First-principles data

cubic TiSr2GeO6 (No. 225), elements: Ge and Ti by DFT (r2SCAN) => energy cost of the most favourable interchange of one germanium atom and one titanium atom 0.49 eV
Ba6Ta5O18 (R-3m) by DFT (r2SCAN) => formation enthalpy -3.28 eV atom⁻¹
x-C2S, N-for-O substitution (N_O) by r2SCAN, against HSE06's band edges => donor ionization energy ΔE_D from the conduction band edge 4.61 eV, depth of the deepest nitrogen defect level 3.03 eV, acceptor charge transition level referenced to the VBM 3.10 eV
Cu3Ga3Si5P8S4 (P1) by hybrid DFT (HSE06) => calculated E_g^dir 2.09 eV, crystallographic density D_x 3.49 g/cm3, signed distance to the hull of all other phases (positive above) 16 meV per atom